r2SCAN on HSE06 geometries predicts that V_O-V_Al in θ-aluminum oxide in No. 12 (charge +2, spin 3/2, on the Al site with 4 O at a mean 1.77 Å and the O site with 3 Al at a mean 1.83 Å, about Cs symmetry, nucleus: Al with 4 O at 1.76 to 1.79 Å, 5.98 Å from the atom with the most spin, mean of 2 alike) (remark: the ground state is unsure) has an aluminum-27 nuclear quadrupole coupling eQV_zz/h of -6.76 MHz and a net spin within the atom's Voronoi cell of -0.003 electrons.
PBEsol on HSE06 geometries gives H_i-V_Al in aluminum nitride (AlN) (charge -1, spin 1/2, about Cs symmetry, nucleus: Al with 4 N at 1.87 to 1.90 Å, 1.87 Å from the atom with the most spin) an aluminum-27 nuclear quadrupole coupling eQV_zz/h of 3.75 MHz and a net spin within the atom's Voronoi cell of 0.003 electrons.